Calculated properties

We ran HSE06 on RuSn3Pb5 (Amm2) (remark: doubtful: the cell and its end members may not have kept one structure) and found that its mixing energy relative to RuSn$_{8}$ and RuPb$_{8}$ in the P$\bar{6}$2m structure is 17.22 meV per atom.